We ran DFT-PBE on TaWCo4 (F-43m) (spins alternating (001) planes) and found that its V/N is 12.4 Å³/atom.
We ran DFT-PBE on orthorhombic MoGeSi (No. 65) (+1.2% uniaxial deformation along [001]) and found that its DOS within ~0.2 eV of EF is 0.140 states/eV per atom, its energy relative to the unstrained structure is 2.290 meV/atom and its longitudinal stress in uniaxial tension (+) or compression (−) is 4.349 GPa.
We ran DFT-PBEsol on orthorhombic FeCoNi2 (No. 47) (-3% (001) biaxial strain) (remark: doubtful) and found that its DOS within ~0.2 eV of EF is 0.882 states/eV per atom, its ⟨vF⟩ is 2.693 10⁵ m/s and its energy relative to the unstrained structure is 31.34 meV/atom.
We ran PET-MAD-S 1.6 (machine-learned potential) on Zn2BNbAs4 (I-4) and found that its Voigt–Reuss–Hill shear modulus is 26.45 GPa, its polycrystalline Young's modulus (Hill) is 71.13 GPa, its elastic stiffness constant C11 is 95.51 GPa, its elastic stiffness constant C12 is 60.43 GPa, its elastic stiffness constant C13 is 65.69 GPa and its elastic stiffness constant C33 is 119.3 GPa.
We ran DFT (LDA) on Hf3V2N5 (R-3m) (+3% biaxial strain in the (0001) plane, other dimensions held) and found that its DOS within ~0.2 eV of EF is 0.545 states/eV per atom.
When orthorhombic InGaO2 (No. 33) is calculated with MACE-MPA-0 (machine-learned potential) (remark: doubtful: it includes the strain energy of another functional's geometry), the ΔHf is -1.46 eV atom⁻¹.
We ran DFT-PBEsol on MgTa2O6 (Cmmm) and found that its electron effective mass is 0.91 mₑ.
We ran DFT-PBEsol on TiTaAlC (P-6m2) and found that its ΔHf is -0.71 eV atom⁻¹.